At the r²SCAN level, Sc on Ga's site next to Si on Ga's site in wurtzite GaN (P63mc) (charge +1, C1 symmetry, local vibrational mode: the 3rd highest of 7, mainly a stretch of N-Si) (remark: may lie within the host's longitudinal optical band) shows a squared amplitude of the normalised mass-weighted eigenvector on one N atom at a distance of 1.78 Å from the defect Si of 0.56, a fractional contribution of the defect's silicon atom to the kinetic energy of the mode of 0.14, a squared amplitude of the normalised mass-weighted eigenvector on one N atom at a distance of 1.79 Å from the defect Si of 0.04 and a squared amplitude of the normalised mass-weighted eigenvector on one N atom at a distance of 1.77 Å from the defect Si of 0.03. At the r²SCAN+rVV10 level, the reaction Ta-O + HCl → Ta-Cl + H-O of one molecule with one Ta-O bond in Ta₂O₅ (amorphous) (a single 1.92 Å bond, picked for its low product energy, between the attacked Ta (bound to 5 O) and the leaving O (bound to 2 Ta, bond angle 132°)) (remark: this method missed its lab check on reaction energies; a learned potential made the glass; other bonds change too; the search is unsure in glasses with a metal; the molecule splits at another bond first; the attacked bond doesn't fully break) shows an energy of reaction from the separated gas molecule and glass, negative when energetically favored of -1.11 eV. At the r²SCAN+rVV10 level, layer-doped Pca21 HfO₂ (Y cation fraction 6.25%, adjacent cation planes parallel to the ab plane filled in succession, charge compensated by vacancies on 1.56% of the O sublattice) (zero stress, Hf₃₀Y₂O₆₃ supercell, homogeneous polarization switching via the tetragonal phase) shows a transition-state cell volume normalised by the number of cation sites of 33.42 Å^3 and a computed VBM–CBM gap (at the transition state) of 4.34 eV. At the r²SCAN+rVV10 level, the band of the antisymmetric N-H stretch of weakly hydrogen-bonded NH2 bonded to Si (one mode per cell) at the reacting site after the step N-H* + Si(nPr)(OMe)3 → N-Si(nPr)(OMe)2* + MeOH on (0001) surface of β-Si₃N₄ bearing 6.0 NH₂ and 6.0 NH per square nanometer (cell area 1.5 nm²) (remark: the product may have lower forms) shows an average bond length for the stretching mode of 1.011 angstrom, a Cartesian force constant of the bonded pair projected onto the bond axis of 41.8 eV/Å² and a length of the H···N or H···O hydrogen bond of 2.40 angstrom. According to RPBE//rev-vdW-DF2, CH3 adsorbed on Ir(111) precovered with 2.9 CH2CHCH2 per nm² (1.03 nm² cell) (remark: the same calculation in rev-vdW-DF2 missed its lab check on clean surfaces) has an adsorption energy, with more negative values meaning stronger binding of -1.20 eV and an adsorption energy difference from the bare surface (positive if weaker) of 0.48 eV. According to optB88-vdW on rev-vdW-DF2 geometries, an ordered monolayer of the carboxylic acid C5H10O2 (R-COOH → RCOO* + ½ H2, R = butyl) on bare ZrN(100) surface (1-molecule cell, 3.18 molecules/nm²) (remark: not checked against measurements) has a reaction energy per molecule relative to the uncoated surface and gas-phase molecules (negative = favorable) of -3.62 eV. According to HSE06 on r²SCAN geometries, an O atom (bonded to 3 In and 1 Zn; 3.26 Å from the defect) at an O vacancy (charge 0; the missing O was bonded to 2 In and 2 Zn; nearest metals In at 1.6 Å, Zn at 1.9 Å, In at 2.2 Å, Zn at 2.7 Å and In at 3.8 Å) in amorphous In-Zn oxide (In:Zn = 5:1) (remark: such values missed their lab check; a learned potential made the glass; it may ionize in a larger cell) has a C_Q(¹⁷O) of -2.00 MHz. According to r²SCAN, interstitial F at the coincidence interface of IrAl(110) with O-terminated α-quartz SiO2(0001) (one solute atom per 1.27 nm², matched at 10:6 surface cells, rotated by 0°, SiO2 strained by 1.4% and -0.6%) (remark: not checked against measurements; an idealized interface, with no sites tried inside the SiO2; the partner has distorted; the host has moments that may be an artifact) has an energy of the solute at its most stable segregation site minus that at an interstitial site in bulk IrAl of -5.69 eV. At the harmonic transition-state theory on optB88-vdW//rev-vdW-DF2 level, the reaction Hf(NH2)I* → HfI* + NH2* on Hf/N-terminated HfN(100) (remark: the same calculation in rev-vdW-DF2 missed its lab check on barriers) shows a log10(kf/s⁻¹) at 200 °C of -3.4, a log10(kf/s⁻¹) at 300 °C of -0.6, a log10(kf/s⁻¹) at 400 °C of 1.4 and a log10 of the reverse rate constant in s⁻¹ at 300 °C, per site at unit coverages of 11.5. According to HSE06, vacant O site near the boundary between non-crystalline Hf₀.₅Zr₀.₅O₂ and non-crystalline SiO₂ (1.9 Å into the amorphous Hf0.5Zr0.5O2 from interface 1, total charge +1, reaction: H in the O vacancy → the vacancy + H on a nearby anion) (remark: one path at one site in one model; the products have a lower arrangement; not checked against measurements) has an activation energy for the reverse reaction, Ea,r of 0.45 eV and a ΔE = E_final − E_initial of 2.36 eV. At the r²SCAN+rVV10 level, the reaction O-H* + Zr(OtBu)4 → O-Zr(OtBu)3* + tBuOH (first ligand exchange) on hydroxylated ZrO₂(1̄11) of the monoclinic phase, with 4.5 bridging OH groups per nm² (1.33 nm² supercell) shows a zero-point vibrational energy (ZPVE) correction to the barrier from the adsorbed state of -0.07 eV, a ZPE contribution to the barrier height measured from the separated reactants of -0.10 eV and a zero-point vibrational energy (ZPVE) correction to the energy of reaction, from separated reactants to separated products of 0.00 eV. According to r²SCAN, an unsupported 0.79-nm-thick nanosheet with (101̄0) faces, made of NbSi₂ (niobium silicide) (P6₂22) (11-atomic-layer slab with two Si-terminated surfaces, each cleaved 0.66 Å above the underlying Si layer) has a N(EF) of 0.446 states/(eV atom). According to HSE06-D3(BJ)//r²SCAN+rVV10, the reaction O-H* + [Cu(iPr-amd)]2 → O-Cu2(iPr-amd)* + HiPr-amd (first ligand exchange; iPr-amd = N,N'-diisopropylacetamidinato) on hydroxylated α-Al2O3(0001), with 15.3 bridging OH per nm² (1.37 nm² cell) (remark: not checked against measurements) has an E_ads of the unreacted molecule (negative = bound) of -1.92 eV, a reaction energy from separated reactants to separated products of -0.20 eV, a best-site reaction energy including product desorption, from separated reactants to separated products (best of the sites found) of -0.32 eV, an E_rxn with the gaseous product still adsorbed, relative to the separated reactants of -0.73 eV and a product desorption energy of 0.53 eV. At the r²SCAN molecular dynamics level, the recoil ejection of F from the surface of rearranged form of fluorinated rutile TiO2(110), with terminal F and bridging F (outermost F atom with 1 F-Ti bond to the surface, recoil along the outward surface normal, 1.15 nm² cell, 0 K) (remark: not checked against measurements) shows a recoil ejection threshold of 6.37 eV and a recoil threshold energy normalised by the frozen-atom removal energy of 1.11. According to GGA-PBEsol, the band of the Mo-Cl stretch of Cl bonded to Mo (mixed with the skeletal bend at Mo bonded to Cl and three O; one mode per cell) at the reacting site after the step O-H* + MoO2Cl2 → O-MoO2Cl* + HCl on hydroxylated bixbyite Y2O3(111), with 3.1 bridging OH per nm² (1.9 nm² cell) (remark: such values missed their lab check in r2SCAN+rVV10; the product may have lower forms) has a vibrational frequency in the harmonic approximation of 445 cm-1. According to ωB97X-D3(BJ), the reactant complex of the gas-phase oxidative addition Ru(cod)(CO)2 + CH3OH → RuH(CH3O)(cod)(CO)2 (singlet; cod: 1,5-cyclooctadiene) has a length of the O–H bond that is cleaved in the reaction of 0.96 angstrom, a bond order (Mayer) of the O–H bond broken on going from reactants to products of 0.95, a distance between the Ru and O atoms that become bonded in the reaction of 2.37 angstrom, a ruthenium-oxygen bond order from Mayer analysis for the bond that the reaction forms of 0.21, a distance between the Ru and H atoms that become bonded in the reaction of 2.79 angstrom and a ruthenium-hydrogen bond order from Mayer analysis for the bond that the reaction forms of 0.00.